First-principles data

When Ba2TlNbO6 (space group R-3) (+1.6% uniaxial strain along [0001], other dimensions held) is calculated with TASK, the electron effective mass m* is 0.32 m0.

We ran LDA on CsHgAlF6 (space group P312) and found that its electron effective mass m* is 0.79 m0.

When a 2D slab of InSiTe3 (-3% in-plane biaxial strain) is calculated with r²SCAN, the electron effective mass m* is 0.35 m0.

When C10H8As3O6Nb (space group C2) is calculated with rVV10, the electron effective mass m* is 1.28 m0.

We ran rev-vdW-DF2 on AlGeTe3 (space group P-31m) (remark: doubtful) and found that its electron effective mass m* is 0.10 m0.

When CaGe2O5 (space group P-1) is calculated with r²SCAN, the electron effective mass m* is 0.35 m0.

When AlGaS2Se (space group Cmc21) (+1.6% (010) biaxial strain, out-of-plane dimension fixed) is calculated with HSE06+D3, the electron effective mass m* is 0.43 m0.

When Cd3Zn2Se3Te2 (space group Cm) (-2.25% uniaxial strain along [100]) is calculated with GGA-PBEsol, the electron effective mass m* is 0.06 m0.

When CaPtO3 (space group Cmcm) (+1.5% shear strain between [100] and [010]) is calculated with GGA-PBEsol (remark: doubtful: the differences between the cells may be largely numerical noise or rounding), the electron effective mass m* is 1.03 m0.

We ran rVV10 on C2H12B2N2 (space group P21/c) (remark: doubtful) and found that its electron effective mass m* is 1.36 m0.

When nitrogen (space group P63/mmc) (at 0.5 GPa) is calculated with rev-vdW-DF2, the electron effective mass m* is 1.61 m0.

When Rb2SeI6 (space group Fm-3m) is calculated with GGA-PBEsol, the electron effective mass m* is 0.19 m0.

When Al4As3Sb (space group I212121) is calculated with r2SCAN+rVV10, the electron effective mass m* is 0.32 m0.

When CdSiSbAs (space group I212121) is calculated with GLLB-SC, the electron effective mass m* is 0.05 m0.

When Ba3SrO4 (space group Amm2) is calculated with r²SCAN, the electron effective mass m* is 0.46 m0.

We ran r²SCAN on ZnGaNO (space group Pca21) (+1.5% axial strain in the [100] direction) and found that its electron effective mass m* is 0.18 m0.